Simulation summary

r2SCAN+D3(BJ) predicts that TaMoSSe$_{3}$ (P3m1, trigonal) has a density of states within about 0.2 eV of the Fermi level of 0.408 states/eV per atom.
WC gives Ca$_{2}$ScS$_{3}$ (P-3m1, trigonal) a density of states within about 0.2 eV of the Fermi level of 0.282 states/eV per atom.
HSE06 gives Nb$_{6}$RhNi (Pm-3, cubic) a density of states within about 0.2 eV of the Fermi level of 0.571 states/eV per atom, a shear modulus (Hill average) of 88.20 GPa, a Young's modulus (Hill average) of 232.0 GPa, an elastic constant C11 of 381.6 GPa, an elastic constant C12 of 123.0 GPa and an elastic constant C44 of 67.97 GPa.
TM gives NiCuIn$_{4}$ (P4/mmm, tetragonal) (at 6 GPa) a density of states within about 0.2 eV of the Fermi level of 0.326 states/eV per atom.